Computed values

[DFT-PBEsol] Au2BLaZn2 (P4/mmm): K0 = 116 GPa
[r²SCAN+D3(BJ)] Au4H4S3Se (Cm): K0 = 21 GPa
[N12] AsBe2K2P (P-6m2): K0 = 46 GPa
[PET-OMat-S (machine-learned potential)] Hg3MgSTe3 (Amm2): K0 = 36 GPa
[PET-OMat-S (machine-learned potential)] P4V (C2/m): K0 = 103 GPa
[SevenNet-0 (machine-learned potential)] BaInSr2 (P4mm): K0 = 18 GPa
[DFT-HSE06] Ca2CuPd (Fm-3m): K0 = 44 GPa
[PET-MAD-S 1.6 (machine-learned potential)] AgAlSeTe (Pm): K0 = 45 GPa
[MACE-MPA-0 (machine-learned potential)] Au4GaSc2Zn (P4/mmm): K0 = 97 GPa
[PET-OMAD-S+D3(BJ) (machine-learned potential)] Cd2HgZn2Se5 (R3m): K0 = 59 GPa
[DFT-PBEsol] P2Sc3Se2 (C2/m): K0 = 60 GPa
[PET-OMat-S+D3(BJ) (machine-learned potential)] GaBAsSb (I212121): K0 = 80 GPa